[SevenNet-0 (machine-learned potential)] Pt2STe2Se (No. 156) (remark: doubtful: it includes the strain energy of another functional's geometry): E_mix (ref. Pt2SSe3 and Pt2STe3, both P3m1) = 19.66 meV atom⁻¹